Computed values

Compound, Space group, Case, Method, Remark, min. optical phonon freq. at Γ (imag. as negative) [cm⁻¹]
GaAl4Sb5, R3m, -, DFT-PBEsol, -, 34.16
PtPdGeSi, P2_1/m, -, DFT-PBEsol, -, 72.23
Cd3Zn2S3Se2, R3m, -, PET-OMAD-S (machine-learned potential), -, 28.79
Cd4HgS5, R3m, -, DFT-PBE, -, 22.83
Cd3HgZnTe5, R3m, -, PET-OMAD-S (machine-learned potential), -, 18.09
Hf2TiC3, P-3m1, -, PET-OMat-S (machine-learned potential), -, 116.9
BiSbTe, P3m1, -, DFT-PBEsol, -, 27.56
CoCu, C2/m, -, PET-OMat-S (machine-learned potential), -, 92.48
BN, P-6m2, "two-dimensional crystal, layer number N = 1", rev-vdW-DF2, -, 803.9
Bi2Sb2S3Te3, Cm, -, PET-OMat-S+D3(BJ) (machine-learned potential), -, 33.83
CdSn3O4, Amm2, -, DFT (LDA), -, 71.59
HgSbS3, P-1, -, MACE-MPA-0+D3(BJ) (machine-learned potential), -, 18.94
MnFe2Ni3, P2/m, -, PET-OMat-S (machine-learned potential), -, 113.0
WGeSi, I4mm, -, DFT-PBE, -, 177.3
InGa2P2As, Imm2, -, DFT-PBE, -, 65.78
Fe2CoNi, P4/mmm, -, DFT-PBE, -, 174.7
CdZn3O4, Cm, -, MACE-MPA-0 (machine-learned potential), -, 63.01
PbCdTe2, R-3m, -, r2SCAN+rVV10, -, 48.68
In4AlP4Sb, I-4, -, MACE-MPA-0 (machine-learned potential), -, 64.85
PtNiGeSi, Pmn21, -, PET-OMat-S (machine-learned potential), -, 67.74
FeNi3B2, Fmm2, -, PET-OMat-S (machine-learned potential), not the ground state, 98.34
MoP2, C2/m, -, PET-OMAD-S (machine-learned potential), -, 178.4
In5P3Sb2, I-4m2, -, DFT-PBEsol, -, 33.76
Ni2GaBi, Pmc2_1, -, SevenNet-l3i5 (machine-learned potential), -, 56.21
Fe2GaN3, Imm2, -, PET-OMat-S (machine-learned potential), -, 150.0
Ga2CO, P3m1, -, SevenNet-l3i5 (machine-learned potential), -, 109.9
NbW2CN2, C2, -, PET-OMAD-S (machine-learned potential), -, 196.8
CaAl2PbSi, P3m1, -, DFT-PBE, -, 62.40
Hg2Zn3S5, R3m, -, Stillinger-Weber (force field), -, 38.77
BaCoMnGe2, Fdd2, -, SevenNet-0 (machine-learned potential), -, 29.48
K2PbSiTe4, C2/m, -, PET-MAD-S 1.6 (machine-learned potential), -, 49.79
FeCoB, Ima2, -, PET-OMat-S (machine-learned potential), -, 157.5